Calculated properties

According to PBEsol, the point defect Sc_In in zinc-blende indium(III) phosphide (charge-neutral) has a distance from Sc to P (the 4 nearest P) of 2.54 Å and a stretching force constant between Sc and P (the 4 nearest P) of 5.8 eV/Å².